According to r²SCAN+rVV10, MgCdSe$_{2}$ (I-42d, No. 122) has a Pugh's ductility index (B/G) of 3.32, a longitudinal speed of sound of 4.03 km/s, a transverse acoustic velocity of 1.87 km/s, an average speed of sound of 2.10 km/s, a θ$_{Debye}$ of 208 K and a minimum lattice thermal conductivity of 0.48 W m⁻¹ K⁻¹.